First-principles data

Al₃Y [P6₃/mmc, no. 194], 0.2 at.% excess Al; RPBE + dilute-defect thermodynamics (remark: the same calculation in r2SCAN missed its lab check on diffusion in compounds; a lower path may exist); Q_eff (Y vacancy, ∥ c, 300 °C), formation plus migration 3.81 eV; effective diffusion activation energy parallel to c at 300 °C, divacancy mechanism, including formation and migration terms 3.81 eV; effective diffusion activation energy, interstitial Y, c direction, 300 °C, including formation and migration contributions 7.16 eV